Computed values

MoPd2 (space group I4/mmm) by PET-OMAD-S (machine-learned potential) → volume 15 Å³ per atom
D022-GaMn3 (space group I4/mmm), -2% uniaxial deformation along [001] by r²SCAN (remark: without LO-TO splitting) → highest zone-center phonon 261 cm⁻¹